Simulation summary

Compound & Space group & System & Theory & Remark & Result \\
\hline
C (carbon) & Fd3̄m, cubic & substitutional tungsten, charge -1, spin 1/2, about D2d symmetry, nucleus: C with 3 C at 1.50 Å and 1 W at 1.86 Å, 1.86 Å from the atom with the most spin, mean of 4 alike & hybrid DFT (HSE06) & - & isotropic ¹³C hyperfine coupling constant -14.4 MHz; anisotropic ¹³C HFC A_aniso (A∥ = A_iso + 2A_aniso) 0.57 MHz; site spin magnetisation (Voronoi-cell integration) 0.025 electrons; local s-channel spin population (PAW-sphere projection) -0.002 electrons; p contribution to the site's PAW-sphere spin magnetisation -0.012 electrons \\
4H-silicon carbide & - & fluorine–gallium defect pair (Fᵢ–Ga_{Si}), 4H polytype, charge -1, spin 1/2, on the hexagonal site of Si, about C1 symmetry, nucleus: C with 4 Si at 1.87 to 1.89 Å, 2.82 Å from the atom with the most spin & PBEsol on HSE06 geometries & this charge is never the stable one & isotropic ¹³C hyperfine coupling constant 19.3 MHz; anisotropic ¹³C HFC A_aniso (A∥ = A_iso + 2A_aniso) 6.43 MHz; site spin magnetisation (Voronoi-cell integration) 0.061 electrons \\